DFT results

We ran ωB97M-V//ωB97X-D3(BJ) on the gas-phase dissociation Cr(CO)4(NMe3)⁻ → Cr(CO)4⁻ + NMe3 (remark: not checked against measurements) and found that its dissociation energy at 0 K is 0.89 eV. When loss of neutral CO from Mn(SiH3)(CO)4⁻ to form Mn(SiH3)(CO)3⁻ in the gas phase is calculated with ωB97M-V//ωB97X-D3(BJ) (remark: not checked against measurements; the double hybrid and the other functionals disagree; far from the other functionals; a ground state's spin is unsure; spin-contaminated), the dissociation energy at 0 K is 1.89 eV. When the gas-phase dissociation Si(OMe)3(Me-amd)⁺ → Si(OMe)2(Me-amd)⁺ + OCH3 (Me-amd: N,N'-dimethylacetamidinato) is calculated with ωB97M-V//ωB97X-D3(BJ) (remark: not checked against measurements), the dissociation energy at 0 K is 1.40 eV. When the gas-phase dissociation GaMe3(thf)⁺ → GaMe3⁺ + THF (thf: tetrahydrofuran) is calculated with ωB97M-V//ωB97X-D3(BJ) (remark: not checked against measurements), the dissociation energy at 0 K is 1.60 eV. When the gas-phase dissociation Hf(vinyl)(NMe2)3⁻ → Hf(vinyl)(NMe2)2 + NMe2⁻ is calculated with ωB97M-V//ωB97X-D3(BJ) (remark: not checked against measurements; the ion is at best metastable), the dissociation energy at 0 K is 3.35 eV.